Simulation summary

## AgCa3Zn2 [P4/mmm]
DFT-r2SCAN results
L*: 74
CIELAB a*: 11
CIELAB b*: -5
C*ab: 12

## BaGe2PdPt [I-4m2]
DFT-r2SCAN results
L*: 80
CIELAB a*: 0.00
CIELAB b*: 20
C*ab: 20

## CaYAuZn [F-43m]
DFT-r2SCAN results
L*: 70
CIELAB a*: 2
CIELAB b*: 0.00
C*ab: 2

## BrHg4 [C2/m]
r2SCAN+rVV10 results
L*: 72
CIELAB a*: 1
CIELAB b*: -4
C*ab: 5

## CrTiVW [F-43m]
DFT-r2SCAN results
L*: 79
CIELAB a*: -2
CIELAB b*: -1
C*ab: 2

## Hf5MgPd6 [Immm]
DFT-r2SCAN results
L*: 72
CIELAB a*: 5
CIELAB b*: 15
C*ab: 16

## IrZn5Zr6 [Cmmm]
DFT-r2SCAN results
L*: 80
CIELAB a*: -2
CIELAB b*: 4
C*ab: 5

## InMg2Pd8 [C2/m]
DFT-r2SCAN results
L*: 81
CIELAB a*: 0.00
CIELAB b*: 4
C*ab: 4

## Ga2Nb2V [P4/mbm]
DFT-r2SCAN results
L*: 76
CIELAB a*: 0.00
CIELAB b*: 0.00
C*ab: 0.00

## Ge4IrLa2Pd [Amm2]
DFT-r2SCAN results
L*: 73
CIELAB a*: 0.00
CIELAB b*: 2
C*ab: 2

## Al3Co2La5 [Cmcm]
DFT-r2SCAN results
L*: 81
CIELAB a*: -1
CIELAB b*: 3
C*ab: 3

## Au4TiZr3 [P4mm]
DFT-r2SCAN results
L*: 79
CIELAB a*: 1
CIELAB b*: 1
C*ab: 1

## EuGdSe2 [R-3m]
r2SCAN+rVV10 results
L*: 51
CIELAB a*: 19
CIELAB b*: 21
C*ab: 29

## NiPdSi2 [P2_1/m]
DFT-r2SCAN results
L*: 75
CIELAB a*: 0.00
CIELAB b*: -1
C*ab: 1

## Hg2SSn [P2_1/m]
r2SCAN+rVV10 results
L*: 76
CIELAB a*: 3
CIELAB b*: 0.00
C*ab: 3

## Hf2NbSn [P4/mmm]
DFT-r2SCAN results
L*: 77
CIELAB a*: -1
CIELAB b*: 1
C*ab: 1

## AmP [Fm-3m]
DFT-r2SCAN results
L*: 62
CIELAB a*: 5
CIELAB b*: 1
C*ab: 5

## Au3MgY2 [P-3m1]
DFT-r2SCAN results
L*: 76
CIELAB a*: 8
CIELAB b*: 12
C*ab: 14

## CuGaNi2Sc4 [R-3m]
DFT-r2SCAN results
L*: 67
CIELAB a*: -1
CIELAB b*: -10
C*ab: 10

## Zr2Fe12P7 [P-6]
DFT-r2SCAN results
L*: 77
CIELAB a*: 1
CIELAB b*: 2
C*ab: 2

## Sc4RhInGa2 [R-3m]
DFT-r2SCAN results
L*: 73
CIELAB a*: 2
CIELAB b*: -1
C*ab: 2

## ScMg2Au [P4mm]
DFT-r2SCAN results
L*: 82
CIELAB a*: 4
CIELAB b*: 3
C*ab: 5

## Ca3Pd8In [R3m]
DFT-r2SCAN results
L*: 80
CIELAB a*: 2
CIELAB b*: 2
C*ab: 3

## CuPd4Y5 [P4/mmm]
DFT-r2SCAN results
L*: 75
CIELAB a*: 6
CIELAB b*: 18
C*ab: 19

## Ca3MgS8Y3 [R-3m]
DFT-r2SCAN results
L*: 42
CIELAB a*: -2
CIELAB b*: -8
C*ab: 9

## Sr2NiRhGa4 [Amm2]
DFT-r2SCAN results
L*: 76
CIELAB a*: 5
CIELAB b*: 15
C*ab: 16

## CaLa4Se5 [I4/m]
r2SCAN+rVV10 results
L*: 51
CIELAB a*: -8
CIELAB b*: 20
C*ab: 21

## Au4CaGa2Sc [R-3m]
DFT-r2SCAN results
L*: 85
CIELAB a*: 2
CIELAB b*: 11
C*ab: 11

## NiPdSn2Sr [I-4m2]
DFT-r2SCAN results
L*: 73
CIELAB a*: -1
CIELAB b*: 0.00
C*ab: 1

## BaBi3Ir [Pmn2_1]
r2SCAN+rVV10 results
L*: 75
CIELAB a*: 2
CIELAB b*: 0.00
C*ab: 2

## AlBa2Ge3 [Fmmm]
DFT-r2SCAN results
L*: 70
CIELAB a*: -8
CIELAB b*: 1
C*ab: 8

## MgNiPt2 [I4/mmm]
DFT-r2SCAN results
L*: 81
CIELAB a*: 1
CIELAB b*: 0.00
C*ab: 1